With SevenNet-0 (machine-learned potential), we obtain for Mn₂PtGe (P4/mmm) (under uniaxial strain of -2.4% in the [100] direction) (remark: without LO-TO splitting) a highest Γ-point phonon frequency of 189 cm⁻¹. Calculations on B₄P₃Sb (Amm2) (under uniaxial strain of +0.75% in the [001] direction) with DFT (PBEsol) (remark: without LO-TO splitting) yield a highest Γ-point phonon frequency of 785 cm⁻¹. Calculations on PbHOBr (P6₃mc) with SevenNet-l3i5 (machine-learned potential) (remark: without LO-TO splitting) yield a highest Γ-point phonon frequency of 3587 cm⁻¹. Calculations on Cd₃Hg₃Se₅Te (P3m1) (-0.5% (101̄0) biaxial strain) with DFT (PBEsol) (remark: without LO-TO splitting) yield a highest Γ-point phonon frequency of 188 cm⁻¹. With DFT (PBEsol), we obtain for SrBa3S4 (Cmmm) (remark: without LO-TO splitting) a highest Γ-point phonon frequency of 239 cm⁻¹. Calculations on Ga3SbN3As (P3m1) (on the lattice of Ga3AlN3As) with DFT (r2SCAN) (remark: without LO-TO splitting) yield a highest Γ-point phonon frequency of 626 cm⁻¹. Calculations on Sc6NiRu2Ir3 (C2/m) (+3% uniaxial strain along [010]) with DFT (PBEsol) (remark: without LO-TO splitting) yield a highest Γ-point phonon frequency of 288 cm⁻¹. With SevenNet-0 (machine-learned potential), we obtain for V₂CGe (C2/m) (remark: doubtful; without LO-TO splitting) a highest Γ-point phonon frequency of 499 cm⁻¹.